DFT results

We ran r2SCAN meta-GGA on hexagonal SmInO3 (P63cm) and found that its ΔEf is -2.8 eV per atom.

When orthorhombic SrAg2GeSe4 (I222) is calculated with r2SCAN meta-GGA, the ΔEf is -0.8 eV per atom.

When monoclinic Ca2Pt2Si (C2/c) is calculated with DFT (PBEsol), the ΔEf is -1.0 eV per atom.

We ran r2SCAN meta-GGA on hexagonal InNbS2 (P63/mmc) and found that its ΔEf is -1.0 eV per atom.